DFT results

r²SCAN+rVV10 predicts that the etch step NF3(g) → F (on 1 Ru) + NF2 (on 1 Ru) (NF3 breaking its N-F bond) on clean (110) surface of RuO₂ (cell area 1.18 nm²) (remark: r2SCAN+rVV10's magnetism here may be an artefact) has a F-N distance at the transition state (a bond that the reaction breaks) of 1.61 Å and a lower bound on the transition state's imaginary frequency of 327 cm-1.